Calculated properties

We ran DFT-r2SCAN on FeRh₂Pd (R3̄m) and found that its 3d orbital population per Fe atom (occupied states) is 6.5, its normalized first moment of the occupied Fe 3d projected density of states about E_F is -3.44 eV, its 4d orbital population per Rh atom (occupied states) is 8.3, its normalized first moment of the occupied Rh 4d projected density of states about E_F is -2.69 eV, its 4d orbital population per Pd atom (occupied states) is 9.3 and its normalized first moment of the occupied Pd 4d projected density of states about E_F is -2.77 eV.